compound & space group & method & theoretical band gap Eg [eV] \\
\hline
TaV2O6 & P42/mnm & DFT-r2SCAN & 0.00 \\
KNaCdP2O7 & P21/c & DFT-HSE06 & 5.50 \\